First-principles data

## LuYAl2O6 in R32, rhombohedral
HSE06@PBE results
calculated energy gap: 7.14 eV

## Au2H2PCl in Pm, monoclinic
PBEsol+D3(BJ) results
directional harmonic mean hole mass ⟨1/mh*⟩⁻¹: 0.198 m0